Calculated properties

[r2SCAN+rVV10 with HSE06 band edges] Pm-3m TlCl(110) on P21/c La2SiO5(010): valence band offset of TlCl with respect to La2SiO5 = 1.12 eV, conduction band offset of TlCl with respect to La2SiO5 = -2.86 eV